rhombohedral TlPrTe₂ (R-3m) by r²SCAN+rVV10 => ρ 6.82 g/cm³, ΔE vs. competing phases -25 meV/atom; vs experimental value: density = 6.76 g/cm³ (α-NaFeO2 type, X-ray density)